First-principles data

Compound & Symmetry & System & Theory & Remark & VBM depth below vacuum [eV] & experimental value \\
\hline
cubic strontium difluoride(110) slab & Fm-3m & slab thickness = 4.1 Å & r²SCAN & - & 7.37 & SrF2 (Fm-3m): ionisation energy 10.96 eV (printed as work function, counted from valence band top) \\
orthorhombic barium dihydride(010) slab & - & slab thickness = 4.1 Å & PBE0 & - & 5.12 & - \\
Al$_{5}$GaS$_{3}$Se$_{3}$ & - & freestanding sheet & GGA-PBEsol & doubtful & 5.40 & - \\
beta-trisilicon tetranitride(0001) slab & - & slab thickness = 7.3 Å & DFT-LDA & - & 6.04 & - \\
Na4SnS4 & P-421c & (001) surface, 3.5 Å film & GGA-PBEsol & - & 5.65 & - \\
MgZnCl4 & C2/m & sheet, 1 layer & PBE+D3(BJ) & - & 7.92 & - \\
rock-salt lead monotelluride(001) slab & Fm-3m & slab thickness = 6.4 Å & HSEsol & - & 4.82 & PbTe (Fm-3m): ionisation energy 5 eV (sum of gap and electron affinity) \\
stannous sulfide(010) slab & Pnma & slab thickness = 6.0 Å & GGA-PBEsol & - & 4.94 & SnS (Pnma): ionisation energy 4.71 eV (single crystal, 300 K, XPS) \\